First-principles data

crystal; theory; Ta spin moment [Bohr magnetons]; Mn spin moment [Bohr magnetons]
TaMn₂ Laves phase; revPBE+D3; 0.02; 0.91